formula & system & theory & remark & result \\
\hline
gaseous Ti(OMe)4(SMe2) & name: (dimethyl sulfide)tetramethoxotitanium & ωB97X-D3(BJ) & - & Hirshfeld atomic charge of Ti 0.57 e; least positive Hirshfeld partial charge on a methoxide ligand -0.20 e; most positive Hirshfeld fragment charge of a methoxo (OCH₃) ligand -0.17 e; Hirshfeld fragment charge of the dimethyl sulphide ligand 0.20 e \\
gaseous TiCl4(py)⁻ & doublet, anion of: tetrachloro(pyridine)titanium & ωB97X-D3(BJ) & - & Hirshfeld atomic charge of Ti 0.24 e; lowest Hirshfeld (stockholder) charge at any one chlorine centre -0.36 e; maximum Cl partial atomic charge (Hirshfeld) -0.31 e; summed Hirshfeld atomic charges of the pyridine ligand 0.06 e; Hirshfeld atomic spin population of titanium 0.90; lowest Hirshfeld spin population on a single Cl atom 0.00 \\
gaseous Ti(OMe)4(NHMe2)⁺ & doublet, in loosely held pieces, cation of: (dimethylamine)tetramethoxotitanium & ωB97X-D3(BJ) & DFT may falsely share the charge between the ion's pieces & Hirshfeld atomic charge of Ti 0.67 e; Hirshfeld atomic spin population of titanium 0.00 \\